Computed values

Crystal & Space group & System & Theory & Remark & Result & measured \\
\hline
HfMn2N & P4/nmm, #129 & neutral N vacancy & r2SCAN & - & change of the net moment by a vacancy 0.30 μB & - \\
LaSiTe3 & R-3, #148 & - & r2SCAN & - & magnetic moment 0.00 μB/atom & - \\
rutile ZnF2 & P4_2/mnm, #136 & - & HSE06 & - & calculated band gap 6.10 eV & band gap 7.0 eV \\
BeCdPo2 & I-42d, #122 & - & HSE06 & - & calculated band gap 1.12 eV & - \\
ilmenite NaNbO3 & - & F-on-O substitution & r2SCAN, against HSE06's band edges & - & dopant donor level below the conduction-band bottom 1.43 eV; defect's deepest level, from the nearer band edge 1.43 eV & - \\
Cs3AsS4 & Pnma, #62 & - & r2SCAN+rVV10 & - & volume 33.9 Å³/atom & - \\
Ni4GeSi & P-6m2, #187 & neutral Ni vacancy & r2SCAN & - & change of the net moment by a vacancy 0.00 μB & - \\
Sr2MgGeO5 & Ima2 & - & HSE06 & - & calculated least direct gap 2.86 eV & - \\
LaRuAl & P4/nmm & - & r2SCAN & - & volume 21.4 Å³/atom & - \\
Dy3CdO2(BH4)2Br4F & P3, #143 & - & r2SCAN+rVV10 & - & formation energy -1.48 eV/atom & - \\
Al2Cr3N6 & P6322 & - & HSE06 & - & calculated band gap 0.31 eV & - \\
Sc6TeO12 & R-3, #148 & - & r2SCAN & - & density 4.53 g/cm³; energy above competing phases -23 meV/atom; cohesive energy 6.52 eV/atom & - \\
Ra2Ba2O(O2)3(001) & P4/nmm, #129 & - & HSE06, as a correction to r2SCAN & - & ionisation energy by HSE06 at the most stable face 4.33 eV; electron affinity by HSE06 1.25 eV & - \\
Sr3Zn2As2S2 & C2/c & - & r2SCAN+rVV10 & - & calculated band gap 2.03 eV & - \\
HfZrFe4Si2(101) & P4/mmm, #123 & spin polarization neglected & PBEsol & may be polar & surface energy 3.15 J/m2 & - \\
CdZnSi2As4 & I-42m, #121 & - & the study of doping limits (r2SCAN, against HSE06's band edges) & - & p-type doping limit above the valence-band top -0.30 eV; n-type doping limit below the conduction-band bottom -0.10 eV & - \\
Sn4TeS3 & R3, #146 & - & r2SCAN+rVV10 & - & magnetic moment 0.00 μB/atom & - \\
MgHf2ON2 & P4/nmm & - & r2SCAN & - & volume 11.1 Å³/atom & - \\
TlScAl4CSe6 & F-43m, #216 & - & r2SCAN+rVV10 & - & formation energy -1.01 eV/atom & - \\
Ca3Pd15Ag2 & Cmmm & (601) surface & r2SCAN & - & work function 4.10 eV & - \\
Fe6GeSb3 & P6_3/m, #176 & - & r2SCAN & - & shear modulus 24 GPa; Young's modulus 66 GPa & - \\
Ni23RuO24 & P-3m1, #164 & - & r2SCAN+U & - & volume 9.2 Å³/atom & - \\
Li4RhH5 & I4/m & (310) surface & r2SCAN & - & work function 2.84 eV & - \\
antifluorite Li2O & - & - & an optimally tuned hybrid & - & calculated band gap 8.40 eV & band gap 8.0 eV (single crystal) \\
Th5Ag2Sb & I4/mcm, #140 & - & r2SCAN+rVV10 & - & volume 28.4 Å³/atom & - \\
Y2NiSi3 & C222_1, #20 & - & r2SCAN & - & formation energy -0.89 eV/atom & - \\
KTl3F4 & P4/nmm, #129 & - & r2SCAN+rVV10 & - & magnetic moment 0.00 μB/atom & - \\
Al2TiO5(31-4) & Cc, #9 & - & r2SCAN & - & surface energy 1.71 J/m2 & - \\
Lu2Cr2WO12 & Fddd, #70 & - & r2SCAN & - & density 5.77 g/cm³; energy above competing phases 12 meV/atom; cohesive energy 5.96 eV/atom & - \\
Li2CuPS4 & I-4, #82 & - & r2SCAN & - & volume 18.6 Å³/atom & - \\
Pd3Se2 & R32, #155 & - & r2SCAN+rVV10 & - & elongation of the equilibrium shape 1; flatness of the equilibrium shape 1.13; share of the equilibrium shape on its main form of face 33 %; mean surface energy of the equilibrium shape 0.87 J/m²; formation energy of a 5 nm particle -0.172 eV per atom; sphericity of the equilibrium shape 0.95 & - \\
Co6Pt18BP3 & Pmmm & - & r2SCAN & - & largest atomic moment 2.42 μB; magnetisation 0.49 T; size of the spin polarisation at Fermi level 33 %; lead of parallel spins over the best other order 17 meV per magnetic atom & - \\